Simulation summary

Formula  Space group  Functional  Formation enthalpy [eV atom⁻¹]
Ag3Au5  Cmmm, #65  r²SCAN+rVV10  -0.07